When a hexagonal Tm(101̄1)/c-BN(110) junction is calculated with r2SCAN+rVV10 (remark: this method failed a lab check: work of separation), the work of separation is 2.26 J m-2.
When a cubic ZrRh₃(111)/MAX-phase Zr₂InN(0001) junction is calculated with r2SCAN+rVV10, the work of separation is 5.07 J m-2, the minimum distance across the interface d_min is 2.57 Å and the contact potential difference V_CPD is -0.12 eV.